First-principles data

1. CdGe0.5Si0.5P2 [I-42d, #122], chemically disordered alloy: hybrid DFT (HSE06) calculated bowing parameter b of the energy gap 0.08 eV